DFT results

formula; symmetry; system; theory; remark; result
ZrSi2; Cmcm; Ge on Si's site, the 4c Si site whose nearest neighbor is Si at 2.60 Å; PBEsol + defect scattering theory; not checked against measurements; average residual resistivity per at.% over crystal directions, dilute limit 0.361 μΩ cm per at.%
a free-standing (001) film of 6 cation layers cut from polar orthorhombic (Pca21) ZrO2; -; polar axis c, at +1.5% biaxial strain, with 1 × (OH⁻ added on the positive face and H⁺ added on the negative face) per 27 Å² cell; r²SCAN+rVV10; not checked against measurements; "⟨M–O⟩ bond length of 2-coordinated O at the positive polar (P⁺) termination 2.01 Å; average Bader charge on O atoms bonded to 2 cations at the positively polarized surface -1.29 e; ⟨M–O⟩ bond length of 4-coordinated O at the positive polar (P⁺) termination 2.24 Å; average Bader charge on O atoms bonded to 4 cations at the positively polarized surface -1.37 e; average bond length of OH coordinated to 2 cations on the positively polarized surface 2.27 Å; average Bader charge of OH coordinated to 2 cations on the positively polarized surface -0.72 e"